Relaxed structures from a DFT study of Rh(cyclo[CCHCHCHCH])(CO)2 adsorbed on Rh(100)

They can include metastable forms and reference structures, such as a clean host or a free molecule. Learned potentials proposed many of the starting structures, and made any amorphous part.

A slab (C7H4O2Rh126), relaxed in rev-vdW-DF2 with the first 75 atoms held:
139
Lattice="13.4753 0 0 0 13.4753 0 0 0 25" pbc="T T F"
Rh 0 0 6
Rh 2.695 0 6
Rh 5.39 0 6
Rh 8.085 0 6
Rh 10.78 0 6
Rh 0 2.695 6
Rh 2.695 2.695 6
Rh 5.39 2.695 6
Rh 8.085 2.695 6
Rh 10.78 2.695 6
Rh 0 5.39 6
Rh 2.695 5.39 6
Rh 5.39 5.39 6
Rh 8.085 5.39 6
Rh 10.78 5.39 6
Rh 0 8.085 6
Rh 2.695 8.085 6
Rh 5.39 8.085 6
Rh 8.085 8.085 6
Rh 10.78 8.085 6
Rh 0 10.78 6
Rh 2.695 10.78 6
Rh 5.39 10.78 6
Rh 8.085 10.78 6
Rh 10.78 10.78 6
Rh 1.348 1.348 7.906
Rh 4.043 1.348 7.906
Rh 6.738 1.348 7.906
Rh 9.433 1.348 7.906
Rh 12.128 1.348 7.906
Rh 1.348 4.043 7.906
Rh 4.043 4.043 7.906
Rh 6.738 4.043 7.906
Rh 9.433 4.043 7.906
Rh 12.128 4.043 7.906
Rh 1.348 6.738 7.906
Rh 4.043 6.738 7.906
Rh 6.738 6.738 7.906
Rh 9.433 6.738 7.906
Rh 12.128 6.738 7.906
Rh 1.348 9.433 7.906
Rh 4.043 9.433 7.906
Rh 6.738 9.433 7.906
Rh 9.433 9.433 7.906
Rh 12.128 9.433 7.906
Rh 1.348 12.128 7.906
Rh 4.043 12.128 7.906
Rh 6.738 12.128 7.906
Rh 9.433 12.128 7.906
Rh 12.128 12.128 7.906
Rh 0 0 9.811
Rh 2.695 0 9.811
Rh 5.39 0 9.811
Rh 8.085 0 9.811
Rh 10.78 0 9.811
Rh 0 2.695 9.811
Rh 2.695 2.695 9.811
Rh 5.39 2.695 9.811
Rh 8.085 2.695 9.811
Rh 10.78 2.695 9.811
Rh 0 5.39 9.811
Rh 2.695 5.39 9.811
Rh 5.39 5.39 9.811
Rh 8.085 5.39 9.811
Rh 10.78 5.39 9.811
Rh 0 8.085 9.811
Rh 2.695 8.085 9.811
Rh 5.39 8.085 9.811
Rh 8.085 8.085 9.811
Rh 10.78 8.085 9.811
Rh 0 10.78 9.811
Rh 2.695 10.78 9.811
Rh 5.39 10.78 9.811
Rh 8.085 10.78 9.811
Rh 10.78 10.78 9.811
Rh 1.346 1.343 11.724
Rh 4.04 1.346 11.729
Rh 6.74 1.346 11.738
Rh 9.428 1.349 11.736
Rh 12.125 1.343 11.723
Rh 1.345 4.038 11.718
Rh 6.739 4.048 11.732
Rh 9.426 4.047 11.747
Rh 12.128 4.039 11.72
Rh 1.345 6.736 11.72
Rh 4.044 6.718 11.745
Rh 6.737 6.731 11.749
Rh 9.437 6.719 11.724
Rh 12.129 6.738 11.719
Rh 1.345 9.431 11.723
Rh 4.043 9.416 11.744
Rh 6.725 9.435 11.73
Rh 9.429 9.425 11.734
Rh 12.127 9.437 11.726
Rh 1.345 12.127 11.724
Rh 4.042 12.122 11.725
Rh 6.739 12.124 11.729
Rh 9.436 12.128 11.723
Rh 12.125 12.124 11.729
Rh 4.053 4.047 11.755
Rh 2.669 2.686 13.55
Rh 10.801 2.689 13.55
Rh 2.66 5.38 13.547
Rh 10.809 5.389 13.546
Rh 2.649 8.082 13.549
Rh 10.799 8.08 13.544
Rh 5.385 13.459 13.545
Rh 10.779 0.002 13.554
Rh 13.473 -0.001 13.554
Rh 5.378 2.647 13.614
Rh 8.086 2.659 13.624
Rh 13.473 2.693 13.552
Rh 5.371 5.372 13.648
Rh 8.129 5.394 13.64
Rh 13.473 5.388 13.555
Rh 8.127 8.129 13.605
Rh 13.467 8.081 13.552
Rh 0.004 10.778 13.554
Rh 2.684 10.786 13.551
Rh 5.368 10.8 13.553
Rh 10.794 10.788 13.556
Rh 2.693 13.472 13.553
Rh 8.088 13.456 13.553
Rh 5.301 8.13 13.687
Rh 8.087 10.804 13.675
C 7.92 9.476 15.081
C 6.681 5.126 15.504
C 7.402 2.863 15.642
C 7.87 4.244 15.55
C 5.502 4.276 15.618
C 4.989 7.754 15.56
C 5.931 2.882 15.664
Rh 6.897 7.063 15.657
H 8.818 4.544 16.004
H 4.548 4.608 16.036
H 5.363 2.118 16.203
H 7.964 2.097 16.186
O 7.639 9.206 16.226
O 4.28 7.767 16.507

A slab (C7H4O2Rh126), relaxed in rev-vdW-DF2 with the first 75 atoms held:
139
Lattice="13.4753 0 0 0 13.4753 0 0 0 25" pbc="T T F"
Rh 0 0 6
Rh 2.695 0 6
Rh 5.39 0 6
Rh 8.085 0 6
Rh 10.78 0 6
Rh 0 2.695 6
Rh 2.695 2.695 6
Rh 5.39 2.695 6
Rh 8.085 2.695 6
Rh 10.78 2.695 6
Rh 0 5.39 6
Rh 2.695 5.39 6
Rh 5.39 5.39 6
Rh 8.085 5.39 6
Rh 10.78 5.39 6
Rh 0 8.085 6
Rh 2.695 8.085 6
Rh 5.39 8.085 6
Rh 8.085 8.085 6
Rh 10.78 8.085 6
Rh 0 10.78 6
Rh 2.695 10.78 6
Rh 5.39 10.78 6
Rh 8.085 10.78 6
Rh 10.78 10.78 6
Rh 1.348 1.348 7.906
Rh 4.043 1.348 7.906
Rh 6.738 1.348 7.906
Rh 9.433 1.348 7.906
Rh 12.128 1.348 7.906
Rh 1.348 4.043 7.906
Rh 4.043 4.043 7.906
Rh 6.738 4.043 7.906
Rh 9.433 4.043 7.906
Rh 12.128 4.043 7.906
Rh 1.348 6.738 7.906
Rh 4.043 6.738 7.906
Rh 6.738 6.738 7.906
Rh 9.433 6.738 7.906
Rh 12.128 6.738 7.906
Rh 1.348 9.433 7.906
Rh 4.043 9.433 7.906
Rh 6.738 9.433 7.906
Rh 9.433 9.433 7.906
Rh 12.128 9.433 7.906
Rh 1.348 12.128 7.906
Rh 4.043 12.128 7.906
Rh 6.738 12.128 7.906
Rh 9.433 12.128 7.906
Rh 12.128 12.128 7.906
Rh 0 0 9.811
Rh 2.695 0 9.811
Rh 5.39 0 9.811
Rh 8.085 0 9.811
Rh 10.78 0 9.811
Rh 0 2.695 9.811
Rh 2.695 2.695 9.811
Rh 5.39 2.695 9.811
Rh 8.085 2.695 9.811
Rh 10.78 2.695 9.811
Rh 0 5.39 9.811
Rh 2.695 5.39 9.811
Rh 5.39 5.39 9.811
Rh 8.085 5.39 9.811
Rh 10.78 5.39 9.811
Rh 0 8.085 9.811
Rh 2.695 8.085 9.811
Rh 5.39 8.085 9.811
Rh 8.085 8.085 9.811
Rh 10.78 8.085 9.811
Rh 0 10.78 9.811
Rh 2.695 10.78 9.811
Rh 5.39 10.78 9.811
Rh 8.085 10.78 9.811
Rh 10.78 10.78 9.811
Rh 9.427 1.346 11.726
Rh 12.128 1.341 11.736
Rh 1.328 1.362 11.718
Rh 4.047 1.351 11.711
Rh 6.729 1.355 11.748
Rh 1.345 4.046 11.733
Rh 4.05 4.033 11.747
Rh 9.423 4.044 11.727
Rh 12.124 4.044 11.727
Rh 1.348 6.741 11.725
Rh 4.041 6.732 11.726
Rh 6.739 6.728 11.727
Rh 9.431 6.736 11.731
Rh 12.125 6.739 11.727
Rh 4.035 9.433 11.737
Rh 6.739 9.429 11.727
Rh 9.434 9.43 11.727
Rh 12.129 9.434 11.734
Rh 1.337 12.117 11.741
Rh 4.058 12.109 11.718
Rh 6.741 12.126 11.734
Rh 9.436 12.128 11.725
Rh 6.718 4.022 11.76
Rh 1.343 9.442 11.751
Rh 12.138 12.124 11.751
Rh 2.741 0.045 13.468
Rh 13.449 2.722 13.545
Rh 5.417 10.752 13.545
Rh 10.752 0.002 13.554
Rh 2.67 2.697 13.601
Rh 8.101 2.689 13.56
Rh 10.769 2.702 13.556
Rh 2.688 5.4 13.555
Rh 5.383 5.405 13.56
Rh 8.082 5.387 13.56
Rh 10.779 5.389 13.555
Rh 13.473 5.402 13.556
Rh 2.696 8.056 13.555
Rh 5.397 8.073 13.556
Rh 8.083 8.084 13.555
Rh 10.78 8.085 13.556
Rh 13.469 8.079 13.559
Rh 0.005 10.786 13.59
Rh 8.097 10.777 13.556
Rh 10.774 10.774 13.559
Rh 5.396 13.446 13.606
Rh 8.097 13.468 13.554
Rh 13.387 0.053 13.707
Rh 5.385 2.691 13.691
Rh 2.746 10.691 13.707
Rh 1.592 12.377 15.448
C 3.077 0.37 15.461
C 4.539 0.136 15.575
C 2.881 1.839 15.566
C 13.434 0.101 15.69
C 5.2 1.431 15.695
C 4.197 2.466 15.689
C 2.778 10.731 15.689
H 1.992 2.262 16.047
H 4.941 12.708 16.044
H 6.191 1.556 16.13
H 4.345 3.448 16.139
O 12.858 0.49 16.641
O 3.155 10.151 16.642

A slab (C7H4O2Rh126), relaxed in rev-vdW-DF2 with the first 75 atoms held:
139
Lattice="13.4753 0 0 0 13.4753 0 0 0 25" pbc="T T F"
Rh 0 0 6
Rh 2.695 0 6
Rh 5.39 0 6
Rh 8.085 0 6
Rh 10.78 0 6
Rh 0 2.695 6
Rh 2.695 2.695 6
Rh 5.39 2.695 6
Rh 8.085 2.695 6
Rh 10.78 2.695 6
Rh 0 5.39 6
Rh 2.695 5.39 6
Rh 5.39 5.39 6
Rh 8.085 5.39 6
Rh 10.78 5.39 6
Rh 0 8.085 6
Rh 2.695 8.085 6
Rh 5.39 8.085 6
Rh 8.085 8.085 6
Rh 10.78 8.085 6
Rh 0 10.78 6
Rh 2.695 10.78 6
Rh 5.39 10.78 6
Rh 8.085 10.78 6
Rh 10.78 10.78 6
Rh 1.348 1.348 7.906
Rh 4.043 1.348 7.906
Rh 6.738 1.348 7.906
Rh 9.433 1.348 7.906
Rh 12.128 1.348 7.906
Rh 1.348 4.043 7.906
Rh 4.043 4.043 7.906
Rh 6.738 4.043 7.906
Rh 9.433 4.043 7.906
Rh 12.128 4.043 7.906
Rh 1.348 6.738 7.906
Rh 4.043 6.738 7.906
Rh 6.738 6.738 7.906
Rh 9.433 6.738 7.906
Rh 12.128 6.738 7.906
Rh 1.348 9.433 7.906
Rh 4.043 9.433 7.906
Rh 6.738 9.433 7.906
Rh 9.433 9.433 7.906
Rh 12.128 9.433 7.906
Rh 1.348 12.128 7.906
Rh 4.043 12.128 7.906
Rh 6.738 12.128 7.906
Rh 9.433 12.128 7.906
Rh 12.128 12.128 7.906
Rh 0 0 9.811
Rh 2.695 0 9.811
Rh 5.39 0 9.811
Rh 8.085 0 9.811
Rh 10.78 0 9.811
Rh 0 2.695 9.811
Rh 2.695 2.695 9.811
Rh 5.39 2.695 9.811
Rh 8.085 2.695 9.811
Rh 10.78 2.695 9.811
Rh 0 5.39 9.811
Rh 2.695 5.39 9.811
Rh 5.39 5.39 9.811
Rh 8.085 5.39 9.811
Rh 10.78 5.39 9.811
Rh 0 8.085 9.811
Rh 2.695 8.085 9.811
Rh 5.39 8.085 9.811
Rh 8.085 8.085 9.811
Rh 10.78 8.085 9.811
Rh 0 10.78 9.811
Rh 2.695 10.78 9.811
Rh 5.39 10.78 9.811
Rh 8.085 10.78 9.811
Rh 10.78 10.78 9.811
Rh 1.344 1.345 11.733
Rh 4.041 1.342 11.713
Rh 6.744 1.339 11.729
Rh 9.438 1.341 11.72
Rh 12.128 1.344 11.724
Rh 1.355 4.041 11.728
Rh 4.051 4.042 11.747
Rh 6.75 4.041 11.728
Rh 9.442 4.045 11.722
Rh 12.131 4.043 11.721
Rh 1.357 6.733 11.741
Rh 4.045 6.724 11.741
Rh 9.432 6.741 11.73
Rh 12.133 6.743 11.727
Rh 1.339 9.44 11.719
Rh 4.045 9.434 11.736
Rh 6.738 9.433 11.73
Rh 9.43 9.431 11.728
Rh 12.127 9.432 11.728
Rh 1.35 12.128 11.742
Rh 4.039 12.13 11.748
Rh 6.732 12.124 11.741
Rh 9.43 12.124 11.727
Rh 12.128 12.125 11.727
Rh 6.728 6.733 11.757
Rh 8.116 2.685 13.54
Rh 13.452 2.697 13.544
Rh 2.699 0.028 13.625
Rh 5.37 0.016 13.623
Rh 2.659 2.695 13.6
Rh 5.428 2.658 13.558
Rh 10.782 2.696 13.554
Rh 2.655 5.372 13.58
Rh 8.138 5.389 13.551
Rh 10.801 5.388 13.553
Rh 13.472 5.392 13.553
Rh 2.682 8.085 13.637
Rh 8.081 8.095 13.56
Rh 10.779 8.086 13.558
Rh 13.472 8.091 13.557
Rh -0.001 10.777 13.555
Rh 2.684 10.778 13.557
Rh 5.396 10.779 13.561
Rh 8.082 10.777 13.556
Rh 10.779 10.779 13.555
Rh 8.1 13.469 13.555
Rh 10.779 13.473 13.556
Rh 13.457 13.472 13.554
Rh 5.485 5.371 13.681
Rh 5.36 8.08 13.676
C 3.977 7.671 15.058
C 3.267 0.631 15.616
C 4.744 0.668 15.595
C 2.793 2.028 15.636
C 5.145 2.087 15.591
C 3.942 2.934 15.593
C 5.869 5.096 15.571
Rh 3.913 4.9 15.805
H 1.829 2.296 16.079
H 6.077 2.403 16.068
O 3.922 7.207 16.175
H 2.747 13.332 16.194
H 5.312 13.409 16.179
O 6.708 5.033 16.407

A slab (C7H4O2Rh126), relaxed in rev-vdW-DF2 with the first 75 atoms held:
139
Lattice="13.4753 0 0 0 13.4753 0 0 0 25" pbc="T T F"
Rh 0 0 6
Rh 2.695 0 6
Rh 5.39 0 6
Rh 8.085 0 6
Rh 10.78 0 6
Rh 0 2.695 6
Rh 2.695 2.695 6
Rh 5.39 2.695 6
Rh 8.085 2.695 6
Rh 10.78 2.695 6
Rh 0 5.39 6
Rh 2.695 5.39 6
Rh 5.39 5.39 6
Rh 8.085 5.39 6
Rh 10.78 5.39 6
Rh 0 8.085 6
Rh 2.695 8.085 6
Rh 5.39 8.085 6
Rh 8.085 8.085 6
Rh 10.78 8.085 6
Rh 0 10.78 6
Rh 2.695 10.78 6
Rh 5.39 10.78 6
Rh 8.085 10.78 6
Rh 10.78 10.78 6
Rh 1.348 1.348 7.906
Rh 4.043 1.348 7.906
Rh 6.738 1.348 7.906
Rh 9.433 1.348 7.906
Rh 12.128 1.348 7.906
Rh 1.348 4.043 7.906
Rh 4.043 4.043 7.906
Rh 6.738 4.043 7.906
Rh 9.433 4.043 7.906
Rh 12.128 4.043 7.906
Rh 1.348 6.738 7.906
Rh 4.043 6.738 7.906
Rh 6.738 6.738 7.906
Rh 9.433 6.738 7.906
Rh 12.128 6.738 7.906
Rh 1.348 9.433 7.906
Rh 4.043 9.433 7.906
Rh 6.738 9.433 7.906
Rh 9.433 9.433 7.906
Rh 12.128 9.433 7.906
Rh 1.348 12.128 7.906
Rh 4.043 12.128 7.906
Rh 6.738 12.128 7.906
Rh 9.433 12.128 7.906
Rh 12.128 12.128 7.906
Rh 0 0 9.811
Rh 2.695 0 9.811
Rh 5.39 0 9.811
Rh 8.085 0 9.811
Rh 10.78 0 9.811
Rh 0 2.695 9.811
Rh 2.695 2.695 9.811
Rh 5.39 2.695 9.811
Rh 8.085 2.695 9.811
Rh 10.78 2.695 9.811
Rh 0 5.39 9.811
Rh 2.695 5.39 9.811
Rh 5.39 5.39 9.811
Rh 8.085 5.39 9.811
Rh 10.78 5.39 9.811
Rh 0 8.085 9.811
Rh 2.695 8.085 9.811
Rh 5.39 8.085 9.811
Rh 8.085 8.085 9.811
Rh 10.78 8.085 9.811
Rh 0 10.78 9.811
Rh 2.695 10.78 9.811
Rh 5.39 10.78 9.811
Rh 8.085 10.78 9.811
Rh 10.78 10.78 9.811
Rh 1.347 1.347 11.73
Rh 4.04 1.342 11.727
Rh 6.737 1.342 11.724
Rh 9.438 1.346 11.73
Rh 12.127 1.354 11.733
Rh 1.344 4.042 11.731
Rh 4.044 4.039 11.724
Rh 6.747 4.043 11.73
Rh 9.434 4.045 11.74
Rh 1.35 6.734 11.729
Rh 4.042 6.741 11.736
Rh 6.73 6.719 11.713
Rh 9.452 6.72 11.732
Rh 12.127 6.733 11.746
Rh 1.355 9.433 11.727
Rh 4.049 9.441 11.749
Rh 9.453 9.444 11.723
Rh 12.139 9.436 11.718
Rh 6.726 9.452 11.702
Rh 1.354 12.129 11.729
Rh 9.42 12.121 11.743
Rh 12.128 12.132 11.724
Rh 12.112 4.058 11.758
Rh 4.053 12.119 11.751
Rh 6.732 12.12 11.758
Rh 5.386 5.368 13.546
Rh 8.072 8.121 13.469
Rh 10.815 10.784 13.547
Rh 2.697 -0.001 13.559
Rh 5.388 0.018 13.561
Rh 8.087 0.025 13.555
Rh 0.002 2.691 13.558
Rh 2.698 2.696 13.556
Rh 5.389 2.688 13.558
Rh 8.08 2.686 13.557
Rh 10.778 2.681 13.564
Rh 8.048 5.343 13.581
Rh 0.029 5.39 13.561
Rh 2.708 5.389 13.556
Rh 0.006 8.094 13.554
Rh 2.682 8.082 13.558
Rh 5.414 8.075 13.594
Rh 10.789 8.097 13.568
Rh 0.006 10.783 13.557
Rh 2.682 10.778 13.562
Rh -0.001 13.473 13.555
Rh 10.782 13.468 13.56
Rh 5.4 10.755 13.662
Rh 8.124 10.804 13.666
Rh 10.824 5.377 13.753
Rh 9.167 6.798 15.455
C 6.318 8.423 15.531
C 7.806 8.417 15.469
C 5.868 9.826 15.636
C 8.226 9.825 15.636
C 11.005 5.805 15.661
C 7.058 10.662 15.722
H 9.209 10.107 16.019
H 5.781 7.619 16.052
H 7.047 11.668 16.141
H 4.947 10.084 16.165
O 11.737 5.682 16.573
C 8.321 5.87 16.83
O 7.739 5.279 17.631
